HfTiH2 in Pm, No. 6 was studied in SevenNet-l3i5 (machine-learned potential), where its formation enthalpy equals -0.42 eV/atom.
The (0 1 0) surface plane of SrTaNO2 in Pmc2_1, No. 26 (11.5 Å film) was studied in GGA-PBE (remark: doubtful: it includes the strain energy of another functional's geometry), where its surface energy per unit area equals 1.76 J/m^2.
The (11-20) surface plane of wurtzite SiGe in P6_3mc, No. 186 (9.9 Å film, hydrogen-capped) was studied in GGA-PBE, where its ionisation energy equals 4.64 eV.
The (0 0 1) surface plane of NaMnF4 in P2_1/c, No. 14 (11.2 Å film) was studied in PBEsol+U, where its net magnetization equals 0.67 μB per atom.
Mercury on the indium site in In3ScAl2N6 in P31m, No. 157 (1 in 9) was studied in r²SCAN, where its unit cell dimension a equals 5.853 Å, its cell parameter along the c axis equals 5.500 Å, its mean dopant-site bond length (CN = 4) equals 2.248 Å and its volume change per atom equals 0.420 %.
Within GGA-PBEsol, Pb3GeSn2 in P3m1, No. 156 is found to have a ρ of 7.189 g/cm3, a ⟨dNN⟩ of 2.794 Å, a unit cell dimension a of 4.655 Å, a cell parameter along the c axis of 11.46 Å and an average bond length from Pb to its 4 closest atoms of 2.887 Å.
Within r²SCAN+D4, a two-dimensional structure of Ga2SeS in P3m1, No. 156 (1 layer) (remark: doubtful) is found to have an ionisation energy of 6.45 eV.
Within GGA-PBE, Sc5InN6 in Cmmm is found to have a me* of 0.28 mₑ.